Relaxed structures from a DFT study of interstitial C at the Σ5 (310)[001] symmetric tilt grain boundary in bcc Mo; one C atom per 0.31 nm² of boundary, pulled along its normal at 0 K with the lateral lattice held, 52-site bicrystal 5.2 Å across at its narrowest with boundaries 13 Å apart

They can include metastable forms, forms that only their symmetry keeps from distorting, and reference structures, such as a clean host or a free molecule. Many lattices were held, and may come from another functional. Learned potentials proposed many of the starting structures, and made any amorphous part.

A periodic cell (2 C and 52 Mo atoms), relaxed in r2SCAN with the lattice held, which leaves a compressive stress of 3.2 GPa along z:
54
Lattice="6.3104 0 0 -1.5776 4.9888 0 0 0 26.4283" pbc="T T T"
C 3.17 2.768 0.004
Mo 1.559 4.306 0.004
Mo 4.745 4.409 0.005
Mo 4.687 1.518 1.248
Mo 1.601 1.527 1.251
Mo -0.005 3.513 2.135
Mo 3.157 3.531 2.162
Mo -0.002 0.485 3.147
Mo 3.151 0.493 3.143
Mo 4.734 2.493 4.144
Mo 1.572 2.506 4.152
Mo -0.006 4.491 5.116
Mo 3.153 4.485 5.122
Mo -0.003 1.499 6.115
Mo 3.15 1.495 6.107
Mo 1.573 3.497 7.116
Mo 4.726 3.493 7.108
Mo 1.57 0.507 8.101
Mo 4.73 0.501 8.106
Mo -0.011 2.499 9.079
Mo 3.151 2.486 9.071
Mo 1.572 4.499 10.08
Mo 4.725 4.507 10.076
Mo 1.566 1.461 11.061
Mo 4.728 1.479 11.088
Mo 0.036 3.473 11.974
Mo 3.122 3.465 11.971
Mo -0.021 0.582 13.219
Mo 3.164 0.687 13.219
C 1.554 2.224 13.218
Mo 0.035 3.473 14.462
Mo 3.121 3.465 14.466
Mo 4.727 1.48 15.349
Mo 1.565 1.461 15.376
Mo 1.571 4.499 16.357
Mo 4.724 4.508 16.361
Mo -0.011 2.5 17.358
Mo 3.151 2.487 17.366
Mo 1.57 0.508 18.336
Mo 4.73 0.502 18.331
Mo 1.573 3.497 19.321
Mo 4.726 3.494 19.329
Mo -0.003 1.499 20.322
Mo 3.15 1.496 20.33
Mo -0.006 4.491 21.32
Mo 3.154 4.485 21.315
Mo 1.573 2.506 22.285
Mo 4.734 2.494 22.293
Mo -0.001 0.485 23.29
Mo 3.152 0.494 23.294
Mo -0.004 3.513 24.302
Mo 3.158 3.532 24.275
Mo 1.603 1.527 25.185
Mo 4.688 1.52 25.189

A periodic cell (2 C and 52 Mo atoms), relaxed in r2SCAN with the lattice held, which leaves a tensile stress of 9.5 GPa along z:
54
Lattice="6.3104 0 0 -1.5776 4.9888 0 0 0 27.2212" pbc="T T T"
C 3.17 2.78 0.004
Mo 1.56 4.314 0.005
Mo 4.743 4.446 0.004
Mo 4.687 1.546 1.283
Mo 1.602 1.551 1.286
Mo -0.001 3.535 2.214
Mo 3.161 3.546 2.224
Mo 0 0.507 3.248
Mo 3.155 0.519 3.238
Mo 1.576 2.521 4.281
Mo 4.736 2.508 4.272
Mo -0.005 4.502 5.273
Mo 3.155 4.494 5.274
Mo 0 1.502 6.3
Mo 3.154 1.498 6.291
Mo 1.575 3.492 7.329
Mo 4.729 3.489 7.32
Mo 1.574 0.497 8.345
Mo 4.733 0.489 8.347
Mo -0.008 2.482 9.348
Mo 3.153 2.47 9.339
Mo 1.573 4.472 10.382
Mo 4.728 4.483 10.372
Mo 1.567 1.445 11.395
Mo 4.729 1.456 11.407
Mo 0.043 3.447 12.336
Mo 3.127 3.439 12.334
Mo -0.019 0.545 13.613
Mo 3.163 0.676 13.615
C 1.552 2.21 13.615
Mo 0.032 3.444 14.893
Mo 3.118 3.439 14.898
Mo 1.559 1.444 15.835
Mo 4.722 1.456 15.824
Mo 1.566 4.471 16.848
Mo 4.721 4.483 16.859
Mo -0.014 2.482 17.882
Mo 3.146 2.469 17.891
Mo 1.567 0.496 18.885
Mo 4.727 0.488 18.883
Mo 1.569 3.492 19.902
Mo 4.722 3.488 19.91
Mo -0.006 1.501 20.93
Mo 3.148 1.498 20.939
Mo -0.01 4.501 21.958
Mo 3.15 4.493 21.956
Mo 1.571 2.52 22.95
Mo 4.731 2.508 22.958
Mo -0.004 0.507 23.982
Mo 3.151 0.518 23.992
Mo -0.005 3.534 25.017
Mo 3.157 3.545 25.006
Mo 4.683 1.545 25.947
Mo 1.598 1.551 25.945

A periodic cell (2 C and 52 Mo atoms), relaxed in r2SCAN with the lattice held, which leaves a tensile stress of 19.7 GPa along z:
54
Lattice="6.3104 0 0 -1.5776 4.9888 0 0 0 28.014" pbc="T T T"
C 3.171 2.799 0.004
Mo 1.563 4.326 0.002
Mo 4.736 4.501 0.008
Mo 1.593 1.579 1.318
Mo 4.678 1.58 1.32
Mo -0.004 3.56 2.288
Mo 3.157 3.567 2.287
Mo -0.004 0.532 3.35
Mo 3.152 0.548 3.334
Mo 1.573 2.539 4.409
Mo 4.732 2.527 4.401
Mo -0.009 4.516 5.428
Mo 3.15 4.508 5.427
Mo -0.004 1.509 6.483
Mo 3.15 1.506 6.474
Mo 1.57 3.494 7.54
Mo 4.725 3.49 7.531
Mo 1.571 0.491 8.586
Mo 4.73 0.483 8.585
Mo -0.011 2.472 9.613
Mo 3.148 2.46 9.604
Mo 1.569 4.451 10.68
Mo 4.725 4.467 10.663
Mo 1.564 1.432 11.727
Mo 4.725 1.44 11.724
Mo 0.042 3.418 12.694
Mo 3.128 3.421 12.693
Mo -0.009 0.499 14.011
Mo 3.163 0.674 14.009
C 1.556 2.201 14.01
Mo 0.048 3.418 15.327
Mo 3.132 3.42 15.327
Mo 1.569 1.432 16.293
Mo 4.73 1.44 16.297
Mo 1.574 4.451 17.341
Mo 4.73 4.467 17.356
Mo -0.005 2.472 18.408
Mo 3.154 2.46 18.416
Mo 1.577 0.491 19.434
Mo 4.736 0.483 19.435
Mo 1.577 3.494 20.481
Mo 4.731 3.49 20.489
Mo 0.002 1.509 21.538
Mo 3.157 1.506 21.546
Mo -0.003 4.517 22.591
Mo 3.156 4.509 22.593
Mo 1.579 2.539 23.611
Mo 4.738 2.527 23.619
Mo 0.003 0.532 24.671
Mo 3.159 0.549 24.687
Mo 0.004 3.56 25.73
Mo 3.164 3.568 25.734
Mo 1.601 1.579 26.7
Mo 4.687 1.583 26.7

A periodic cell (2 C and 52 Mo atoms), relaxed in r2SCAN with the lattice held, which leaves a tensile stress of 27.4 GPa along z:
54
Lattice="6.3104 0 0 -1.5776 4.9888 0 0 0 28.8069" pbc="T T T"
C 3.17 2.816 0.003
Mo 1.564 4.328 0.001
Mo 4.719 4.572 0.008
Mo 1.586 1.605 1.352
Mo 4.673 1.619 1.358
Mo -0.001 3.582 2.367
Mo 3.157 3.59 2.353
Mo 3.155 0.574 3.434
Mo -0.002 0.553 3.457
Mo 4.736 2.541 4.532
Mo 1.579 2.552 4.542
Mo -0.005 4.525 5.589
Mo 3.153 4.519 5.584
Mo 0.001 1.512 6.668
Mo 3.155 1.509 6.658
Mo 1.576 3.492 7.749
Mo 4.731 3.489 7.74
Mo 1.578 0.482 8.824
Mo 4.737 0.476 8.819
Mo 3.153 2.449 9.865
Mo -0.004 2.46 9.875
Mo 1.575 4.427 10.973
Mo 4.733 4.448 10.951
Mo 4.733 1.42 12.042
Mo 1.574 1.411 12.055
Mo 0.058 3.382 13.05
Mo 3.145 3.396 13.055
Mo 0.013 0.43 14.399
Mo 3.169 0.674 14.407
C 1.562 2.186 14.405
Mo 0.057 3.379 15.762
Mo 3.143 3.397 15.757
Mo 1.573 1.411 16.755
Mo 4.731 1.419 16.771
Mo 1.575 4.426 17.838
Mo 4.732 4.448 17.86
Mo 3.152 2.448 18.945
Mo -0.005 2.459 18.936
Mo 1.579 0.482 19.987
Mo 4.737 0.475 19.992
Mo 1.576 3.491 21.063
Mo 4.731 3.489 21.071
Mo 0.002 1.512 22.144
Mo 3.156 1.51 22.152
Mo -0.004 4.525 23.222
Mo 3.154 4.519 23.228
Mo 4.738 2.542 24.278
Mo 1.581 2.552 24.27
Mo 0 0.553 25.355
Mo 3.158 0.575 25.377
Mo 0.002 3.582 26.443
Mo 3.16 3.59 26.459
Mo 1.589 1.604 27.458
Mo 4.676 1.622 27.453

A periodic cell (2 C and 52 Mo atoms), relaxed in r2SCAN with the lattice held, which leaves a tensile stress of 32.7 GPa along z:
54
Lattice="6.3104 0 0 -1.5776 4.9888 0 0 0 29.5997" pbc="T T T"
Mo 1.567 4.338 0.059
Mo 1.661 1.611 1.405
Mo 4.73 1.697 1.411
Mo 3.236 3.62 2.434
Mo 0.078 3.602 2.473
Mo 3.236 0.61 3.55
Mo 0.079 0.579 3.591
Mo 1.667 2.572 4.679
Mo 4.82 2.565 4.683
Mo 0.081 4.545 5.767
Mo 3.238 4.539 5.752
Mo 3.243 1.521 6.848
Mo 0.087 1.525 6.865
Mo 4.818 3.499 7.948
Mo 1.664 3.5 7.959
Mo 1.663 0.483 9.056
Mo 4.821 0.483 9.059
Mo 3.242 2.448 10.121
Mo 0.083 2.458 10.144
Mo 4.811 4.431 11.226
Mo 1.653 4.422 11.255
Mo 1.664 1.406 12.357
Mo 4.818 1.401 12.37
Mo 0.142 3.411 13.417
Mo 3.22 3.361 13.438
Mo 0.056 0.42 14.577
C 1.571 2.158 14.769
Mo 3.178 0.66 14.867
Mo 0.009 3.302 16.212
Mo 3.074 3.392 16.201
Mo 1.502 1.379 17.235
Mo 4.661 1.396 17.273
Mo 1.504 4.39 18.35
Mo 4.661 4.42 18.391
Mo -0.08 2.433 19.483
Mo 3.073 2.427 19.479
Mo 1.503 0.46 20.552
Mo 4.66 0.454 20.567
Mo 1.498 3.478 21.648
Mo 4.654 3.474 21.665
Mo -0.077 1.5 22.748
Mo 3.077 1.499 22.759
Mo -0.079 4.516 23.858
Mo 3.078 4.516 23.856
Mo 4.66 2.541 24.943
Mo 1.501 2.552 24.92
Mo -0.069 0.568 26.026
Mo 3.089 0.577 26.055
Mo -0.075 3.597 27.169
Mo 3.079 3.594 27.157
Mo 1.521 1.636 28.233
Mo 4.6 1.589 28.219
Mo 4.691 4.587 29.38
C 3.169 2.841 29.566

A periodic cell (2 C and 52 Mo atoms), relaxed in r2SCAN with the lattice held, which leaves a tensile stress of 27.5 GPa along z:
54
Lattice="6.3104 0 0 -1.5776 4.9888 0 0 0 29.9962" pbc="T T T"
Mo 1.655 1.601 1.225
Mo 4.275 2.149 1.672
Mo -0.179 4.08 2.685
Mo 3 4.051 2.767
Mo -0.178 1.036 3.815
Mo 2.959 1.048 3.806
Mo 1.399 3.012 4.885
Mo 4.559 3.014 4.866
Mo 1.391 0.001 5.952
Mo 4.547 0.009 5.962
Mo -0.183 1.98 7.039
Mo 2.978 1.985 7.023
Mo 1.394 3.965 8.106
Mo 4.549 3.953 8.077
Mo 1.398 0.949 9.164
Mo 4.558 0.952 9.171
Mo 2.98 2.919 10.22
Mo -0.182 2.938 10.257
Mo 1.385 4.904 11.335
Mo 4.538 4.912 11.28
Mo 1.421 1.872 12.355
Mo 4.571 1.91 12.407
Mo 2.999 3.866 13.441
Mo -0.113 3.9 13.49
Mo -0.061 0.908 14.484
C 1.403 2.75 14.577
Mo 2.807 1.157 14.982
Mo 3.089 3.396 16.223
Mo 0.467 2.852 16.671
Mo 4.921 0.922 17.683
Mo 1.742 0.951 17.766
Mo 1.783 3.954 18.804
Mo 4.92 3.966 18.813
Mo 0.183 1.987 19.863
Mo 3.344 1.989 19.882
Mo 4.929 0.011 20.948
Mo 1.773 0.003 20.96
Mo 1.765 3.015 22.02
Mo 4.926 3.021 22.036
Mo 0.194 1.048 23.074
Mo 3.349 1.036 23.103
Mo 0.185 4.048 24.168
Mo 3.346 4.051 24.161
Mo 1.763 2.082 25.217
Mo 4.925 2.062 25.253
Mo 0.205 0.089 26.277
Mo 3.359 0.097 26.331
Mo 0.172 3.091 27.404
Mo 3.322 3.128 27.351
Mo 1.743 1.134 28.438
Mo 4.855 1.101 28.486
Mo 4.805 4.093 29.482
C 3.34 2.25 29.574
Mo 1.94 3.844 29.981

A periodic cell (2 C and 52 Mo atoms), relaxed in r2SCAN with the lattice held, which leaves a tensile stress of 33.6 GPa along z:
54
Lattice="6.3104 0 0 -1.5776 4.9888 0 0 0 29.7979" pbc="T T T"
Mo 1.556 4.332 0.062
Mo 1.652 1.615 1.401
Mo 4.712 1.709 1.443
Mo 0.067 3.606 2.496
Mo 3.226 3.625 2.456
Mo 0.069 0.584 3.628
Mo 3.225 0.618 3.58
Mo 1.658 2.575 4.711
Mo 4.811 2.569 4.719
Mo 0.07 4.548 5.809
Mo 3.227 4.542 5.792
Mo 0.075 1.527 6.913
Mo 3.231 1.523 6.892
Mo 1.652 3.5 8.008
Mo 4.806 3.499 7.994
Mo 1.652 0.481 9.109
Mo 4.809 0.484 9.11
Mo 3.232 2.446 10.177
Mo 0.072 2.456 10.207
Mo 1.638 4.42 11.319
Mo 4.796 4.426 11.285
Mo 1.655 1.399 12.422
Mo 4.805 1.4 12.437
Mo 0.13 3.412 13.508
Mo 3.208 3.355 13.514
Mo 0.088 0.401 14.62
C 1.571 2.158 14.848
Mo 3.186 0.668 14.977
Mo 0.028 3.294 16.349
Mo 3.084 3.394 16.293
Mo 1.513 1.377 17.359
Mo 4.671 1.394 17.399
Mo 1.515 4.385 18.481
Mo 4.671 4.418 18.527
Mo -0.072 2.432 19.621
Mo 3.08 2.427 19.61
Mo 1.513 0.459 20.692
Mo 4.67 0.453 20.71
Mo 1.508 3.478 21.794
Mo 4.664 3.475 21.812
Mo -0.067 1.501 22.896
Mo 3.087 1.501 22.908
Mo -0.07 4.517 24.01
Mo 3.087 4.52 24.01
Mo 4.668 2.544 25.107
Mo 1.508 2.554 25.077
Mo -0.058 0.574 26.186
Mo 3.101 0.58 26.219
Mo -0.064 3.6 27.337
Mo 3.087 3.6 27.322
Mo 1.531 1.644 28.412
Mo 4.609 1.587 28.407
Mo 4.658 4.6 29.526
C 3.169 2.844 29.747

A periodic cell (2 C and 52 Mo atoms), relaxed in PBEsol with the lattice held, which leaves a compressive stress of 3.5 GPa along z:
54
Lattice="6.2637 0 0 -1.5659 4.9519 0 0 0 26.233" pbc="T T T"
C 3.144 2.736 -0.001
Mo 1.54 4.273 -0.001
Mo 4.712 4.35 -0.001
Mo 1.592 1.511 1.239
Mo 4.656 1.499 1.236
Mo -0.004 3.489 2.123
Mo 3.134 3.507 2.138
Mo 0.001 0.48 3.12
Mo 3.129 0.489 3.119
Mo 1.561 2.484 4.116
Mo 4.701 2.472 4.108
Mo 3.132 4.448 5.077
Mo -0.004 4.455 5.076
Mo -0.001 1.484 6.065
Mo 3.129 1.482 6.057
Mo 4.695 3.466 7.05
Mo 1.565 3.469 7.057
Mo 1.561 0.502 8.038
Mo 4.698 0.495 8.039
Mo -0.008 2.478 9.007
Mo 3.132 2.466 8.998
Mo 1.565 4.461 9.995
Mo 4.693 4.47 9.994
Mo 1.56 1.443 10.977
Mo 4.698 1.461 10.992
Mo 3.101 3.44 11.875
Mo 0.038 3.451 11.879
Mo -0.018 0.6 13.116
Mo 3.154 0.678 13.116
C 1.55 2.215 13.116
Mo 3.102 3.439 14.356
Mo 0.038 3.451 14.352
Mo 4.698 1.461 15.239
Mo 1.56 1.443 15.254
Mo 1.565 4.462 16.236
Mo 4.693 4.47 16.237
Mo -0.007 2.478 17.224
Mo 3.133 2.466 17.233
Mo 1.562 0.502 18.194
Mo 4.698 0.495 18.192
Mo 1.565 3.469 19.174
Mo 4.696 3.466 19.181
Mo -0.001 1.484 20.167
Mo 3.13 1.482 20.174
Mo 3.133 4.448 21.154
Mo -0.004 4.455 21.155
Mo 1.562 2.484 22.115
Mo 4.702 2.472 22.123
Mo 0.001 0.48 23.111
Mo 3.13 0.489 23.112
Mo -0.004 3.489 24.108
Mo 3.134 3.507 24.093
Mo 1.593 1.511 24.992
Mo 4.656 1.5 24.995

A periodic cell (2 C and 52 Mo atoms), relaxed in PBEsol with the lattice held, which leaves a tensile stress of 9.4 GPa along z:
54
Lattice="6.2637 0 0 -1.5659 4.9519 0 0 0 27.02" pbc="T T T"
C 3.139 2.747 0.001
Mo 1.535 4.282 0
Mo 4.705 4.378 0.002
Mo 1.584 1.535 1.273
Mo 4.643 1.524 1.271
Mo -0.012 3.513 2.201
Mo 3.127 3.523 2.201
Mo -0.009 0.505 3.222
Mo 3.122 0.516 3.216
Mo 1.552 2.501 4.245
Mo 4.691 2.489 4.236
Mo -0.015 4.469 5.232
Mo 3.121 4.46 5.23
Mo -0.012 1.49 6.25
Mo 3.119 1.488 6.242
Mo 1.553 3.468 7.269
Mo 4.684 3.465 7.261
Mo 1.551 0.495 8.281
Mo 4.687 0.487 8.279
Mo -0.019 2.467 9.275
Mo 3.12 2.454 9.266
Mo 1.551 4.44 10.295
Mo 4.682 4.45 10.289
Mo 1.546 1.432 11.311
Mo 4.684 1.443 11.31
Mo 0.027 3.429 12.242
Mo 3.088 3.422 12.236
Mo -0.023 0.575 13.513
Mo 3.147 0.673 13.51
C 1.542 2.208 13.511
Mo 0.041 3.432 14.781
Mo 3.101 3.421 14.783
Mo 1.557 1.433 15.711
Mo 4.695 1.443 15.711
Mo 1.562 4.44 16.726
Mo 4.693 4.451 16.732
Mo -0.008 2.467 17.746
Mo 3.131 2.454 17.755
Mo 1.562 0.495 18.74
Mo 4.698 0.487 18.742
Mo 1.564 3.468 19.752
Mo 4.694 3.465 19.76
Mo -0.001 1.49 20.771
Mo 3.13 1.487 20.779
Mo -0.005 4.469 21.79
Mo 3.131 4.46 21.792
Mo 1.562 2.501 22.776
Mo 4.7 2.489 22.785
Mo -0.001 0.505 23.799
Mo 3.13 0.515 23.805
Mo -0.003 3.512 24.82
Mo 3.135 3.523 24.821
Mo 1.593 1.534 25.747
Mo 4.653 1.526 25.752

A periodic cell (2 C and 52 Mo atoms), relaxed in PBEsol with the lattice held, which leaves a tensile stress of 19.7 GPa along z:
54
Lattice="6.2637 0 0 -1.5659 4.9519 0 0 0 27.807" pbc="T T T"
C 3.139 2.754 0
Mo 1.537 4.289 0
Mo 4.697 4.406 -0.001
Mo 4.644 1.548 1.304
Mo 1.588 1.553 1.307
Mo -0.007 3.529 2.276
Mo 3.131 3.536 2.263
Mo -0.005 0.523 3.324
Mo 3.126 0.536 3.313
Mo 1.557 2.512 4.374
Mo 4.695 2.5 4.364
Mo -0.011 4.476 5.387
Mo 3.124 4.467 5.382
Mo -0.008 1.49 6.432
Mo 3.123 1.488 6.424
Mo 1.556 3.462 7.479
Mo 4.687 3.46 7.471
Mo 1.555 0.482 8.52
Mo 4.691 0.473 8.515
Mo -0.015 2.449 9.539
Mo 3.123 2.438 9.529
Mo 1.553 4.414 10.59
Mo 4.685 4.427 10.579
Mo 1.549 1.414 11.64
Mo 4.686 1.421 11.627
Mo 0.035 3.401 12.599
Mo 3.091 3.397 12.596
Mo -0.014 0.543 13.904
Mo 3.146 0.661 13.903
C 1.544 2.196 13.903
Mo 0.043 3.402 15.208
Mo 3.099 3.396 15.21
Mo 1.555 1.414 16.166
Mo 4.693 1.421 16.179
Mo 1.559 4.414 17.216
Mo 4.69 4.427 17.227
Mo -0.01 2.45 18.267
Mo 3.128 2.438 18.277
Mo 1.56 0.483 19.286
Mo 4.695 0.473 19.291
Mo 1.56 3.462 20.328
Mo 4.691 3.46 20.336
Mo -0.004 1.49 21.375
Mo 3.127 1.488 21.382
Mo -0.008 4.476 22.419
Mo 3.127 4.467 22.424
Mo 1.559 2.512 23.433
Mo 4.697 2.501 23.443
Mo -0.003 0.523 24.483
Mo 3.129 0.536 24.494
Mo -0.005 3.529 25.531
Mo 3.132 3.536 25.544
Mo 4.645 1.548 26.503
Mo 1.589 1.554 26.5

A periodic cell (2 C and 52 Mo atoms), relaxed in PBEsol with the lattice held, which leaves a tensile stress of 27.6 GPa along z:
54
Lattice="6.2637 0 0 -1.5659 4.9519 0 0 0 28.594" pbc="T T T"
Mo 1.587 1.572 1.333
Mo 4.637 1.576 1.335
Mo -0.007 3.546 2.347
Mo 3.128 3.551 2.324
Mo -0.007 0.539 3.426
Mo 3.126 0.555 3.409
Mo 1.556 2.52 4.502
Mo 4.693 2.511 4.491
Mo -0.013 4.481 5.543
Mo 3.122 4.473 5.534
Mo -0.01 1.487 6.611
Mo 3.121 1.486 6.604
Mo 1.554 3.455 7.683
Mo 4.686 3.454 7.676
Mo 4.689 0.46 8.744
Mo 1.554 0.468 8.754
Mo -0.017 2.43 9.797
Mo 3.12 2.421 9.785
Mo 1.551 4.386 10.878
Mo 4.684 4.402 10.861
Mo 4.685 1.396 11.94
Mo 1.549 1.391 11.964
Mo 0.041 3.364 12.954
Mo 3.091 3.371 12.952
Mo 0.004 0.503 14.304
Mo 3.145 0.648 14.288
C 1.547 2.181 14.293
Mo 0.053 3.371 15.632
Mo 3.102 3.369 15.628
Mo 1.561 1.393 16.621
Mo 4.696 1.397 16.642
Mo 1.562 4.387 17.707
Mo 4.694 4.403 17.723
Mo -0.006 2.432 18.787
Mo 3.131 2.422 18.8
Mo 1.564 0.469 19.831
Mo 4.699 0.462 19.84
Mo 1.564 3.456 20.901
Mo 4.695 3.455 20.908
Mo -0.001 1.489 21.973
Mo 3.13 1.487 21.981
Mo -0.005 4.482 23.041
Mo 3.13 4.474 23.05
Mo 1.562 2.521 24.082
Mo 4.7 2.511 24.094
Mo -0.002 0.54 25.159
Mo 3.131 0.555 25.175
Mo -0.003 3.546 26.238
Mo 3.132 3.55 26.259
Mo 1.59 1.572 27.251
Mo 4.639 1.573 27.25
C 3.137 2.763 28.589
Mo 1.539 4.296 28.589
Mo 4.679 4.44 28.585

A periodic cell (2 C and 52 Mo atoms), relaxed in PBEsol with the lattice held, which leaves a tensile stress of 33.1 GPa along z:
54
Lattice="6.2637 0 0 -1.5659 4.9519 0 0 0 29.381" pbc="T T T"
C 3.136 2.775 0.013
Mo 4.654 4.448 0.16
Mo 1.538 1.598 1.333
Mo 4.573 1.546 1.369
Mo 3.06 3.542 2.41
Mo -0.069 3.553 2.411
Mo -0.065 0.543 3.533
Mo 3.066 0.552 3.519
Mo 1.489 2.51 4.637
Mo 4.628 2.503 4.618
Mo -0.075 4.463 5.698
Mo 3.06 4.462 5.692
Mo -0.073 1.466 6.794
Mo 3.057 1.468 6.787
Mo 1.491 3.431 7.886
Mo 4.623 3.428 7.875
Mo 1.493 0.435 8.98
Mo 4.626 0.429 8.96
Mo -0.078 2.394 10.044
Mo 3.055 2.388 10.039
Mo 4.626 4.362 11.119
Mo 1.492 4.341 11.157
Mo 4.629 1.359 12.236
Mo 1.491 1.343 12.279
Mo 0.004 3.289 13.313
Mo 3.033 3.357 13.292
Mo 3.145 0.636 14.645
C 1.557 2.166 14.705
Mo 0.036 0.493 14.852
Mo 3.156 3.343 16.024
Mo 0.122 3.396 16.059
Mo 1.634 1.399 17.1
Mo 4.763 1.388 17.102
Mo 1.628 4.389 18.21
Mo 4.758 4.399 18.223
Mo 0.065 2.438 19.308
Mo 3.204 2.431 19.328
Mo 1.633 0.48 20.383
Mo 4.768 0.479 20.388
Mo 1.636 3.474 21.477
Mo 4.766 3.476 21.485
Mo 0.069 1.514 22.565
Mo 3.202 1.511 22.577
Mo 0.066 4.513 23.651
Mo 3.2 4.507 23.67
Mo 4.771 2.548 24.734
Mo 1.637 2.554 24.73
Mo 0.066 0.58 25.809
Mo 3.2 0.601 25.847
Mo 0.063 3.583 26.927
Mo 3.202 3.599 26.969
Mo 1.661 1.585 27.984
Mo 4.688 1.654 28.003
Mo 1.546 4.305 29.335

A periodic cell (2 C and 52 Mo atoms), relaxed in PBEsol with the lattice held, which leaves a tensile stress of 30.4 GPa along z:
54
Lattice="6.2637 0 0 -1.5659 4.9519 0 0 0 30.168" pbc="T T T"
Mo 1.948 3.822 -0.002
C 3.325 2.238 0.433
Mo 4.794 4.021 0.522
Mo 4.837 1.081 1.506
Mo 1.756 1.116 1.571
Mo 0.183 3.073 2.62
Mo 3.305 3.102 2.646
Mo 0.216 0.086 3.733
Mo 3.344 0.098 3.693
Mo 4.899 2.043 4.765
Mo 1.758 2.061 4.802
Mo 0.195 4.014 5.857
Mo 3.332 4.016 5.859
Mo 0.201 1.032 6.948
Mo 3.333 1.02 6.921
Mo 1.761 2.983 8.005
Mo 4.898 2.988 7.991
Mo 0.201 4.945 9.075
Mo 3.336 4.95 9.077
Mo 3.327 1.96 10.142
Mo 0.189 1.96 10.176
Mo 1.781 3.911 11.232
Mo 4.889 3.921 11.227
Mo 1.755 0.927 12.287
Mo 4.884 0.896 12.349
Mo 0.47 2.836 13.401
Mo 3.038 3.386 13.865
Mo 2.737 1.113 15.067
C 1.37 2.7 15.517
Mo -0.097 0.915 15.607
Mo -0.142 3.854 16.591
Mo 2.94 3.818 16.657
Mo 1.391 1.832 17.73
Mo 4.513 1.863 17.709
Mo 1.351 4.838 18.779
Mo 4.479 4.849 18.819
Mo -0.204 2.892 19.85
Mo 2.936 2.874 19.889
Mo 1.363 0.92 20.945
Mo 4.5 0.922 20.944
Mo 1.361 3.915 22.007
Mo 4.493 3.904 22.034
Mo -0.205 1.947 23.077
Mo 2.933 1.952 23.091
Mo -0.208 4.937 24.163
Mo 2.927 4.943 24.161
Mo 1.367 2.975 25.228
Mo 4.504 2.976 25.263
Mo -0.196 1.015 26.313
Mo 2.913 1.024 26.317
Mo -0.191 4.041 27.437
Mo 2.938 4.007 27.368
Mo 4.224 2.104 28.486
Mo 1.656 1.555 28.951

A periodic cell (2 C and 52 Mo atoms), relaxed in PBEsol with the lattice held, which leaves a tensile stress of 31.2 GPa along z:
54
Lattice="6.2637 0 0 -1.5659 4.9519 0 0 0 29.7745" pbc="T T T"
Mo 1.596 4.048 0.053
Mo 4.555 4.249 0.32
C 3.148 2.514 0.352
Mo 4.645 1.294 1.435
Mo 1.583 1.339 1.472
Mo -0.012 3.288 2.511
Mo 3.116 3.305 2.56
Mo 0.003 0.304 3.643
Mo 3.13 0.304 3.618
Mo 1.548 2.268 4.727
Mo 4.69 2.254 4.691
Mo -0.014 4.219 5.777
Mo 3.121 4.226 5.783
Mo -0.011 1.237 6.886
Mo 3.119 1.231 6.851
Mo 1.552 3.198 7.941
Mo 4.686 3.196 7.931
Mo 1.553 0.202 9.003
Mo 4.689 0.199 9.008
Mo -0.019 2.165 10.121
Mo 3.125 2.162 10.098
Mo 1.566 4.126 11.165
Mo 4.678 4.128 11.164
Mo 1.545 1.07 12.177
Mo 4.682 1.134 12.315
Mo 0.286 3.123 13.388
Mo 2.946 3.188 13.549
Mo 3.095 0.902 14.938
Mo 0.137 0.702 15.207
C 1.545 2.437 15.239
Mo 0.048 3.658 16.321
Mo 3.11 3.612 16.359
Mo 1.576 1.647 17.447
Mo 4.705 1.665 17.398
Mo 1.562 4.649 18.504
Mo 4.69 4.649 18.53
Mo 0.002 2.699 19.577
Mo 3.144 2.685 19.614
Mo 1.572 0.727 20.67
Mo 4.706 0.734 20.663
Mo 1.573 3.723 21.738
Mo 4.703 3.716 21.773
Mo 0.006 1.757 22.818
Mo 3.14 1.755 22.828
Mo 0.004 4.754 23.896
Mo 3.139 4.751 23.891
Mo 1.568 2.791 24.986
Mo 4.712 2.788 25.009
Mo 0.015 0.826 26.052
Mo 3.127 0.826 26.053
Mo 3.149 3.881 27.065
Mo 0.012 3.819 27.206
Mo 4.407 1.836 28.274
Mo 1.744 1.758 28.441

A periodic cell (2 C and 52 Mo atoms), relaxed in PBEsol with the lattice held, which leaves a tensile stress of 34.1 GPa along z:
54
Lattice="6.2637 0 0 -1.5659 4.9519 0 0 0 29.5777" pbc="T T T"
C 3.133 2.776 0.023
Mo 4.639 4.451 0.191
Mo 1.53 1.602 1.338
Mo 4.561 1.543 1.378
Mo 3.047 3.541 2.435
Mo -0.08 3.554 2.431
Mo 3.056 0.551 3.548
Mo -0.074 0.543 3.561
Mo 4.618 2.5 4.649
Mo 1.478 2.508 4.671
Mo -0.085 4.459 5.737
Mo 3.051 4.458 5.732
Mo -0.082 1.46 6.84
Mo 3.048 1.462 6.83
Mo 1.483 3.424 7.935
Mo 4.615 3.421 7.924
Mo 1.485 0.426 9.035
Mo 4.618 0.42 9.013
Mo -0.085 2.383 10.104
Mo 3.048 2.379 10.102
Mo 1.487 4.329 11.223
Mo 4.62 4.35 11.182
Mo 4.624 1.348 12.311
Mo 1.484 1.327 12.351
Mo 0.008 3.27 13.399
Mo 3.025 3.351 13.382
Mo 3.152 0.635 14.738
C 1.564 2.162 14.811
Mo 0.058 0.488 14.978
Mo 3.167 3.337 16.127
Mo 0.135 3.396 16.166
Mo 1.65 1.398 17.224
Mo 4.777 1.385 17.22
Mo 1.641 4.388 18.337
Mo 4.77 4.396 18.35
Mo 0.079 2.438 19.438
Mo 3.218 2.431 19.46
Mo 1.646 0.481 20.521
Mo 4.781 0.48 20.526
Mo 1.648 3.477 21.619
Mo 4.779 3.479 21.629
Mo 0.081 1.518 22.712
Mo 3.214 1.515 22.724
Mo 0.078 4.519 23.801
Mo 3.211 4.513 23.824
Mo 1.649 2.56 24.89
Mo 4.782 2.556 24.892
Mo 0.076 0.589 25.97
Mo 3.21 0.61 26.012
Mo 0.073 3.591 27.1
Mo 3.212 3.611 27.141
Mo 1.672 1.589 28.171
Mo 4.689 1.669 28.187
Mo 1.544 4.303 29.525
